La2MnAu3Ge4 (space group P-4m2)
functional: r²SCAN
bare plasma frequency ωpl: 3.22 eV
RMS Fermi velocity: 5.77 ×10⁵ m/s
figure of merit ρ0λ: 30.5 ×10⁻¹⁶ Ω m²
minimum plasma frequency: 2.28 eV
maximum plasma frequency: 3.60 eV
ρ × λ (best axis): 24.2 ×10⁻¹⁶ Ω m²

rhombohedral Sc₃Mg₃Zn₂ (space group R3m, #160)
functional: r²SCAN
bare plasma frequency ωpl: 3.01 eV
RMS Fermi velocity: 3.33 ×10⁵ m/s
figure of merit ρ0λ: 20.2 ×10⁻¹⁶ Ω m²
minimum plasma frequency: 2.80 eV
maximum plasma frequency: 3.40 eV
ρ × λ (best axis): 15.1 ×10⁻¹⁶ Ω m²

triclinic SnV₅(PO₄)₆ (space group P1, #1)
functional: r2SCAN+U
bare plasma frequency ωpl: 0.22 eV
RMS Fermi velocity: 0.31 ×10⁵ m/s
figure of merit ρ0λ: 350 ×10⁻¹⁶ Ω m²
minimum plasma frequency: 0.08 eV
maximum plasma frequency: 0.32 eV
ρ × λ (best axis): 178 ×10⁻¹⁶ Ω m²

cubic MgIrSb (space group F4̄3m, #216)
functional: r²SCAN
bare plasma frequency ωpl: 6.56 eV
RMS Fermi velocity: 7.64 ×10⁵ m/s
figure of merit ρ0λ: 9.08 ×10⁻¹⁶ Ω m²

Ni3Pt4Cu (space group Pmma)
functional: r²SCAN
bare plasma frequency ωpl: 4.92 eV
RMS Fermi velocity: 3.71 ×10⁵ m/s
figure of merit ρ0λ: 9.87 ×10⁻¹⁶ Ω m²
minimum plasma frequency: 4.63 eV
maximum plasma frequency: 5.37 eV
ρ × λ (best axis): 8.20 ×10⁻¹⁶ Ω m²

orthorhombic Gd₂Ni₂Sn (space group Cmmm, #65)
functional: r²SCAN
bare plasma frequency ωpl: 3.64 eV
RMS Fermi velocity: 3.91 ×10⁵ m/s
figure of merit ρ0λ: 16.1 ×10⁻¹⁶ Ω m²
minimum plasma frequency: 2.34 eV
maximum plasma frequency: 4.19 eV
ρ × λ (best axis): 12.4 ×10⁻¹⁶ Ω m²

orthorhombic Ir₁₁Zn₆B₅ (space group Pmm2, #25)
functional: r²SCAN
bare plasma frequency ωpl: 4.30 eV
RMS Fermi velocity: 5.92 ×10⁵ m/s
figure of merit ρ0λ: 16.9 ×10⁻¹⁶ Ω m²
minimum plasma frequency: 2.87 eV
maximum plasma frequency: 6.22 eV
ρ × λ (best axis): 8.76 ×10⁻¹⁶ Ω m²

tetragonal Ti₂FeCo (space group P4/mmm, #123)
functional: r²SCAN
bare plasma frequency ωpl: 4.79 eV
RMS Fermi velocity: 5.13 ×10⁵ m/s
figure of merit ρ0λ: 11.3 ×10⁻¹⁶ Ω m²
minimum plasma frequency: 4.75 eV
maximum plasma frequency: 4.86 eV
ρ × λ (best axis): 11.0 ×10⁻¹⁶ Ω m²

tetragonal ZrNbBi (space group I4/mmm, #139)
functional: r²SCAN
bare plasma frequency ωpl: 3.06 eV
RMS Fermi velocity: 3.95 ×10⁵ m/s
figure of merit ρ0λ: 21.8 ×10⁻¹⁶ Ω m²
minimum plasma frequency: 2.37 eV
maximum plasma frequency: 3.36 eV
ρ × λ (best axis): 18.3 ×10⁻¹⁶ Ω m²

monoclinic Y₂Sc₃Ga₄ (space group P2₁/c, #14)
functional: r²SCAN
bare plasma frequency ωpl: 1.63 eV
RMS Fermi velocity: 1.99 ×10⁵ m/s
figure of merit ρ0λ: 40.4 ×10⁻¹⁶ Ω m²
minimum plasma frequency: 1.36 eV
maximum plasma frequency: 1.86 eV
ρ × λ (best axis): 32.6 ×10⁻¹⁶ Ω m²

tetragonal SrCo₂Sb₂ (space group I4/mmm, #139)
functional: r²SCAN
bare plasma frequency ωpl: 3.97 eV
RMS Fermi velocity: 5.38 ×10⁵ m/s
figure of merit ρ0λ: 18.0 ×10⁻¹⁶ Ω m²
minimum plasma frequency: 3.75 eV
maximum plasma frequency: 4.39 eV
ρ × λ (best axis): 16.0 ×10⁻¹⁶ Ω m²

orthorhombic RhPd₁₄Cu (space group Amm2, #38)
functional: r²SCAN
bare plasma frequency ωpl: 4.80 eV
RMS Fermi velocity: 3.53 ×10⁵ m/s
figure of merit ρ0λ: 9.89 ×10⁻¹⁶ Ω m²
minimum plasma frequency: 4.20 eV
maximum plasma frequency: 5.12 eV
ρ × λ (best axis): 8.37 ×10⁻¹⁶ Ω m²

orthorhombic AcMg₂Ag (space group Cmcm, #63)
functional: r²SCAN
bare plasma frequency ωpl: 3.66 eV
RMS Fermi velocity: 4.91 ×10⁵ m/s
figure of merit ρ0λ: 19.5 ×10⁻¹⁶ Ω m²
minimum plasma frequency: 3.21 eV
maximum plasma frequency: 4.34 eV
ρ × λ (best axis): 14.6 ×10⁻¹⁶ Ω m²

orthorhombic Fe₂NiB (space group Pnma, #62)
functional: r²SCAN
bare plasma frequency ωpl: 2.86 eV
RMS Fermi velocity: 2.51 ×10⁵ m/s
figure of merit ρ0λ: 18.5 ×10⁻¹⁶ Ω m²
minimum plasma frequency: 2.63 eV
maximum plasma frequency: 3.04 eV
ρ × λ (best axis): 17.2 ×10⁻¹⁶ Ω m²

tetragonal Fe₄Rh₄Pd₅ (space group I4/m, #87)
functional: r²SCAN
bare plasma frequency ωpl: 4.30 eV
RMS Fermi velocity: 3.82 ×10⁵ m/s
figure of merit ρ0λ: 13.5 ×10⁻¹⁶ Ω m²
minimum plasma frequency: 4.26 eV
maximum plasma frequency: 4.38 eV
ρ × λ (best axis): 12.1 ×10⁻¹⁶ Ω m²

monoclinic La₂Pt₅Ge (space group Cm, #8)
functional: r²SCAN
bare plasma frequency ωpl: 3.79 eV
RMS Fermi velocity: 5.43 ×10⁵ m/s
figure of merit ρ0λ: 20.1 ×10⁻¹⁶ Ω m²
minimum plasma frequency: 2.61 eV
maximum plasma frequency: 4.71 eV
ρ × λ (best axis): 14.4 ×10⁻¹⁶ Ω m²